DFT results

crystal  space group  system  method  remark  result
Hf2Zr7InC8Sb  P3m1, #156  -  r2SCAN  -  ΔHf -0.94 eV per atom
nickel cobalt oxide Ni6Co2O9  P-31m, #162  -  HSE06  -  cell volume per atom 9.2 A^3/atom
hafnium gallium carbide Hf3GaC2  P-3m1, #164  -  r2SCAN  -  calculated VBM–CBM gap 0.00 eV
ZrSi2  Cmcm  (010) surface  the study of adsorption in HSE06+D4 (starting from r2SCAN's structures)  -  E_ads(H) from HSE06+D4 -0.33 eV; E_ads(N) from HSE06+D4 -0.82 eV; HSE06-D4 adsorption energy of H relative to that of N 0.49 eV
Ra2PO2N2H  P2_12_12_1, #19  (001) surface  r2SCAN+rVV10  about 1.1 eV more on a face of like energy  χ (semilocal DFT) -0.89 eV; ionization potential (semilocal DFT) 2.83 eV
erbium nickel boride Er3Ni7B2  P6_3/mmc, #194  (0001) surface  r2SCAN  -  molecular CH4 adsorption energy (DFT, r2SCAN) -0.21 eV
zirconium cadmium nitride Zr36Cd18N19  P3m1, #156  -  PBEsol  -  modulus of rigidity 71 GPa; elastic modulus 182 GPa
Y2MgBe2Si2O10  P21/c  -  HSE06  -  calculated minimum direct band gap 5.94 eV
FeB7As8O32  I-4, #82  -  r2SCAN+U  -  bulk modulus B0 52 GPa
La8Ga16O35Se  C2/m, #12  -  r2SCANh  -  D_calc 5.96 g/cc
chalcopyrite MgSiAs2  -  (102) surface  r2SCAN  -  E_surf 0.75 J m⁻²
(H3O)4(N2O5)(NO3)4  C2, #5  -  r2SCAN+rVV10  -  cell volume per atom 9.9 A^3/atom
LuInF6  R-3  (01-12) surface  r2SCAN  -  ionization potential (IP) 9.31 eV
SiO(SO4)  P2_12_12_1, #19  -  HSE06  -  calculated minimum direct band gap 6.40 eV
Cd2InSbO6  R3, #146  helium interstitial  r2SCAN  -  change in total magnetic moment of the cell on adding one He atom 0.00 μB
barium magnesium molybdenum oxide BaMg3Mo6O16  R-3m, #166  -  r2SCAN  -  magnetization M 0.00 μB/atom
cesium indium tantalum fluoride Cs5InTa6F36  P1, #1  -  r2SCAN  -  D_calc 4.93 g/cc; energy above the convex hull of competing phases 1 meV per atom; cohesive energy per atom 5.24 eV per atom
AgInGeS4  I-4, #82  -  r2SCAN  -  modulus of rigidity 19 GPa; elastic modulus 48 GPa
scandium titanium oxide Sc4Ti3O12  P-1, #2  -  HSE06  -  calculated VBM–CBM gap 4.59 eV
NiCu47Ge6  Pm  -  PBEsol  -  ΔHf 0.00 eV per atom
Pt2B  Pnnm  (120) surface  r2SCAN  -  electron work function 5.42 eV
lithium barium silver telluride Li3Ba2AgTe4  Pmc2_1, #26  -  HSE06  -  calculated VBM–CBM gap 2.27 eV
HgC8F15  P-1, #2  -  rev-vdW-DF2  -  D_calc 2.93 g/cc; energy above the convex hull of competing phases 411 meV per atom
V-W-Sn compound VWSn  P4/nmm, #129  -  r2SCAN  -  D_calc 10.40 g/cc; energy above the convex hull of competing phases 201 meV per atom; cohesive energy per atom 5.20 eV per atom; density of states at the Fermi level 0.55 per eV per atom